First-principles data

gas-phase reaction Y(NiPr2)3 → YH(NiPr2)2 + iPrN=CMe2 by transition-state theory on ωB97M-V//PBE0-D3(BJ) (remark: not checked against measurements; the saddle lies below the separated products) -> log10 k_uni (s⁻¹) in the high-pressure limit at 200 °C 1.8, log10 k_uni (s⁻¹) in the high-pressure limit at 300 °C 4.4, log10 k_uni (s⁻¹) in the high-pressure limit at 400 °C 5.8
the gas-phase reaction GaCl2(NiPr2) → GaHCl2 + iPrN=CMe2 by transition-state theory on ωB97M-V//PBE0-D3(BJ) (remark: not checked against measurements) -> log10 k_uni (s⁻¹) in the high-pressure limit at 200 °C -3.3, log10 k_uni (s⁻¹) in the high-pressure limit at 300 °C -0.4, log10 k_uni (s⁻¹) in the high-pressure limit at 400 °C 1.7
gas-phase reaction PH2(iBu) → PH3 + Me2C=CH2 by transition-state theory on ωB97M(2)//PBE0-D3(BJ) (remark: not checked against measurements) -> log10 k_uni (s⁻¹) in the high-pressure limit at 200 °C -19.4, log10 k_uni (s⁻¹) in the high-pressure limit at 300 °C -13.6, log10 k_uni (s⁻¹) in the high-pressure limit at 400 °C -9.5
the gas-phase reaction Mo(OEt)6 → Mo(OH)(OEt)5 + C2H4 by transition-state theory on r²SCAN-D4//PBE0-D3(BJ) (remark: not checked against measurements) -> log10 k_uni (s⁻¹) in the high-pressure limit at 200 °C -13.0, log10 k_uni (s⁻¹) in the high-pressure limit at 300 °C -8.3, log10 k_uni (s⁻¹) in the high-pressure limit at 400 °C -5.0
the gas-phase reaction B(iBu)Cl2 → BHCl2 + Me2C=CH2 by transition-state theory on ωB97M(2)//PBE0-D3(BJ) (remark: not checked against measurements) -> log10 k_uni (s⁻¹) in the high-pressure limit at 200 °C -3.4, log10 k_uni (s⁻¹) in the high-pressure limit at 300 °C -0.6, log10 k_uni (s⁻¹) in the high-pressure limit at 400 °C 1.4
the gas-phase reaction SnMe3(NEtMe) → SnHMe3 + MeN=CHMe by transition-state theory on PBE0-D3(BJ) (remark: not checked against measurements) -> log10 k_uni (s⁻¹) in the high-pressure limit at 200 °C -13.1, log10 k_uni (s⁻¹) in the high-pressure limit at 300 °C -8.5, log10 k_uni (s⁻¹) in the high-pressure limit at 400 °C -5.2
gas-phase reaction PH2(NMe2) → PH + HNMe2 by transition-state theory on r²SCAN-D4//PBE0-D3(BJ) (remark: not checked against measurements; the saddle lies below the separated products; the products need a change of spin) -> log10 k_uni (s⁻¹) in the high-pressure limit at 200 °C -9.3, log10 k_uni (s⁻¹) in the high-pressure limit at 300 °C -5.3, log10 k_uni (s⁻¹) in the high-pressure limit at 400 °C -2.6
gas-phase reaction SbH2Br → SbH + HBr by transition-state theory on CCSD(T)//PBE0-D3(BJ) (remark: not checked against measurements; the products need a change of spin) -> log10 k_uni (s⁻¹) in the high-pressure limit at 200 °C -10.0, log10 k_uni (s⁻¹) in the high-pressure limit at 300 °C -5.8, log10 k_uni (s⁻¹) in the high-pressure limit at 400 °C -2.9